{"compound": "biaxially strained (−1.5%) clean Si(001)-(2×1)", "system": "neutral Bi atom on Si's site, 2.29 nm² simulation cell", "method": "r²SCAN+rVV10", "remark": "the reference's carrier lies at the surface, so it depends on that one's depth", "mean length of the Bi atom's bonds to the host (in the sixth atomic layer) [Å]": 2.61, "mean length of the Bi atom's bonds to the host (in the ninth atomic layer) [Å]": 2.60}
{"compound": "chlorine-covered germanium (001) 2×1 surface", "system": "neutral Bi atom on Ge's site, 1.28 nm² simulation cell", "method": "r²SCAN+rVV10", "mean length of the Bi atom's bonds to the host (in the second atomic layer) [Å]": 2.76, "mean length of the Bi atom's bonds to the host (in the third atomic layer (between the dimer rows)) [Å]": 2.73, "mean length of the Bi atom's bonds to the host (in the third atomic layer (under a dimer row)) [Å]": 2.71, "mean length of the Bi atom's bonds to the host (in the fourth atomic layer (between the dimer rows)) [Å]": 2.72, "mean length of the Bi atom's bonds to the host (in the fourth atomic layer (under a dimer row)) [Å]": 2.69, "mean length of the Bi atom's bonds to the host (in the sixth atomic layer) [Å]": 2.69}